Computed values

Formula; Symmetry; Case; Theory; Remark; Result
diffusion of the pair of substitutional C and a vacancy on N sites along the Σ5 (310)[001] symmetric tilt grain boundary in rock-salt TiN; -; -; DFT (PBEsol); not checked against measurements; "migration energy barrier in the [001] direction 3.30 eV; migration energy barrier in the [1-30] direction 3.44 eV; lowest activation energy for migration along the boundary minus that in the bulk -1.12 eV; migration barrier in the easiest direction minus the bulk's, plus the segregation energy -1.59 eV"
MoI2(a) + H(a) → MoI(a) + HI(a) on Mo5Si3(110) (Si-terminated); -; -; rev-vdW-DF2; "this method missed its lab check; the path's real top is probably higher; only an estimate, as no saddle converged"; activation energy relative to the separately adsorbed reactants 2.78 eV
the gas-phase silylation Co(CH2CHCH2)(CO)3 + SiHCl3 → Co(SiCl3)(CO)3 + CH3CHCH2; -; -; ωB97X-D3(BJ); -; "activation entropy at 298 K and 1 bar relative to the separated reactants on the singlet surface -172.8 J/(mol K); ZPE correction to the singlet barrier height measured from the isolated reactants -1.1 kJ mol⁻¹"
BP (F-43m) at 6.25% Ge occupancy of the P site (2.7×10²¹ Ge atoms per cm³); -; periodic array of neutral dopants, at the undoped r2SCAN lattice, no spin-orbit coupling; HSE06 on r2SCAN geometries; not checked against measurements; cell volume times rms matrix element of the dopant potential between valence states separated by 0.98 Å⁻¹ and lying 0.48 eV from the band edge 110 eV Å³
cubic RuAl (ruthenium monoaluminide); Pm-3m; rhenium diffusing by the vacancy mechanism, on Al's site, paired with a vacancy of Al; r2SCAN meta-GGA; "this method missed its lab check; the vacancy wasn't relaxed in its final electronic state"; diffusion activation energy at constant vacancy concentration 4.79 eV
amorphous SiO2 surface with 4.1 OH groups per nm²; -; band of the O-H stretch of hydrogen-bonded OH bonded to Si (one mode per cell) at the reacting site after the step O-H* + O-MoOCl3* → (O)2MoOCl2* + HCl (earlier: MoOCl4 binds at O-H and loses Cl as HCl), 1.5 nm² cell; DFT (PBEsol); "not checked against measurements; one small patch, and a learned potential made the glass; another conformer than in r2SCAN+rVV10; the product may have lower forms"; IR intensity per cell with the field normal to the surface 82 km/mol
alpha-quartz germanium(IV) oxide; -; Pd_i, in the lowest form on its migration path; HSE06 hybrid DFT; "a rival form or path lies close; not checked against measurements"; Ω_rel at q = 0 19.3 Å^3
ZnO; P63mc; Na on Zn's site at the threading screw (c-type) dislocation, Burgers vector [0001], line along [0001], lowest core structure found, one defect per 10.4 Å of line; HSE06 on r2SCAN geometries; not checked against measurements; "most stable charge state at the dislocation core with the Fermi level at mid-gap -1 e; equilibrium charge state q in the bulk for EF = E_VBM + Eg/2 -1 e; (+1/-1) transition level above the bulk valence band maximum for the defect at the dislocation core 1.13 eV"
elementary step CHCHCHCHCHCCHCH* → CHCHCHCHCCHCH* + CH* over Al/Cu-terminated η2-CuAl(001) with lattice axes ordered b < c < a; -; -; harmonic transition-state theory on r2SCAN+rVV10//rev-vdW-DF2; the same calculation in rev-vdW-DF2 missed its lab check on barriers; "log10(kf/s⁻¹) at 200 °C -1.0; log10(kf/s⁻¹) at 300 °C 1.4; log10(kf/s⁻¹) at 400 °C 3.1; log10 of the reverse rate coefficient in s⁻¹ per surface site at 300 °C, for unit coverages of the reacting species 2.8"
the reaction Co(acac)3(g) + Si2H6(g) → CoSi2(s) + 3 CH3CCH(g) + 6 CO(g) + 15/2 H2(g); -; acac: acetylacetonate; r2SCAN+rVV10//rev-vdW-DF2; this method missed its lab check, putting depositions too far uphill; "ΔEel for the reaction 14.91 eV; reaction free energy at 200 °C with each gas at 1 bar 3.09 eV; reaction free energy at 300 °C with each gas at 1 bar 1.00 eV; reaction free energy at 400 °C with each gas at 1 bar -1.10 eV"
cubic ordered Mg0.25Zn0.75Se; P-43m; Mo_Zn, an ordered alloy; HSE06 hybrid DFT; -; emission FWHM at 300 K for hole capture in charge state 0 0.34 eV
F-43m AlAs containing 3.4×10²⁰ cm⁻³ of Sn_Al defects (1.56% of Al sites); -; periodic array of neutral dopants, at the undoped r2SCAN lattice, no spin-orbit coupling; r2SCAN meta-GGA; "not checked against measurements; its carriers are neither clearly free nor bound"; "change in VBM energy due to doping, with the host atom cores as reference -0.017 eV; fraction of spectral weight preserved at the valence band edge 99 %; Sn character at the top of the valence band 0.4 %; CBM shift upon doping, with host-core alignment -0.027 eV; Bloch spectral weight of the CB edge 99 %; tin character of the conduction band edge 3.1 %"
bare Ge(100), with buckled dimers (p(2×2)); -; "N atom (in C2H6N; bonded to 2 C, and to Ge of the surface) of reacted Sn(NMe2)4 (split into C6H18N3Sn (on Ge) and C2H6N (on Ge)), coverage 0.78 per nm²"; r2SCAN on r2SCAN+rVV10 geometries; other products may be lower; "initial-state Bader charge of N (no core hole) -1.28 e; Q_Bader of N (final state, incl. core-hole charge) -1.20 e; ΔN_Bader of the adsorbate (core-hole state minus ground state, overestimates charge transfer) 0.34"
HfSiO4; I41/amd; Al on Si's site next to Ti on Hf's site, charge 0, spin 1/2, about Cs symmetry; HSE06 hybrid DFT; -; "sum of Al atomic spin populations 0.00 electrons; sum of Hf atomic spin populations -0.01 electrons; sum of O atomic spin populations 1.04 electrons; sum of Si atomic spin populations 0.00 electrons; sum of Ti atomic spin populations -0.02 electrons"
gas-phase silylation reaction ScCl3 + Si2Cl6 → Sc(SiCl3)Cl2 + SiCl4; -; -; r2SCAN-D4//ωB97X-D3(BJ); not checked against measurements; activation enthalpy at 298 K relative to the separated reactants on the singlet surface 68.8 kJ mol⁻¹
reactant-side complex (gas-phase ligand exchange, TaH3Br2 + SiH4 → TaH4Br + SiH3Br); -; singlet; PW6B95-D3(BJ)//ωB97X-D3(BJ); not checked against measurements; H(298 K) − ΣH(free reactants, 298 K) -35.9 kJ mol⁻¹